Simulation summary

amorphous InGaZnO4 of low density (4.75 g/cm³), Ga atom (neighbours O at 1.82, 1.85, 1.89 and 1.90 Å; nearest metal In at 3.02 Å; 4.72 Å from the defect) at an O vacancy (charge +1; the missing O was bonded to 2 In and 1 Zn; nearest metals In at 2.1 Å, Zn at 2.5 Å, In at 2.5 Å, Ga at 3.1 Å and Ga at 3.6 Å) | HSE06 on r2SCAN geometries (remark: not checked against measurements; a learned potential made the glass; this method's Ga and In couplings were 30 to 70% too small in two measured radicals; the isotropic part lacks core polarization; this form is never the stable one in HSE06) | ⁶⁹Ga Fermi-contact hyperfine constant 50.4 MHz | principal hyperfine parameter Aii(⁶⁹Ga), smallest by absolute value 48.1 MHz | principal ⁶⁹Ga hyperfine coupling constant of intermediate magnitude 48.7 MHz | ⁶⁹Ga hyperfine coupling Azz (largest-magnitude principal value) 54.2 MHz
amorphous Ga2O3, Ga atom (neighbours O at 1.83, 1.85 and 1.93 Å; nearest metal Ga at 3.07 Å; 1.91 Å from the defect) with the most spin in its sphere at an O vacancy (charge +1; the missing O was bonded to 3 Ga; nearest metals Ga at 1.9 Å, Ga at 2.3 Å, Ga at 2.5 Å, Ga at 2.7 Å and Ga at 2.9 Å) | LAK on r2SCAN geometries (remark: not checked against measurements; a learned potential made the glass; the structure isn't a minimum in HSE06; the isotropic part lacks core polarization; this form is never the stable one in HSE06) | ⁶⁹Ga Fermi-contact hyperfine constant 2993 MHz | principal hyperfine parameter Aii(⁶⁹Ga), smallest by absolute value 2920 MHz | principal ⁶⁹Ga hyperfine coupling constant of intermediate magnitude 2921 MHz | ⁶⁹Ga hyperfine coupling Azz (largest-magnitude principal value) 3140 MHz